r²SCAN+rVV10 gives one H2O molecule in amorphous Na2Si2O5 (at one cell's bottleneck, in a ring of 4 Na, 2 Si and 6 O atoms, centred 1.94 Å from the nearest atom of the undisturbed glass, closest contact H to O 1.48 Å) (remark: a learned potential made the glass; bonds of the glass change; for the intact gas, which may also react with the glass; one of the path's saddles is unconfirmed, so the barrier may be too low; a lower path may be missing) a jump length across the barrier of 4.4 Å, a largest shift in position of a glass atom from before to after the hop of 0.6 Å, a hopping barrier for that one jump from its shallower minimum, using coarser settings of 0.65 eV and an energy barrier for that single jump from its lower-energy side at coarser settings of 1.24 eV.